Calculated properties

Crystal, Space group, Functional, Remark, Energy of mixing from V3Sn and V3Al in the Pm-3n structure [meV/atom]
V6AlSn, Pm-3, optB88-vdW, doubtful: it includes the strain energy of another functional's geometry, 4.375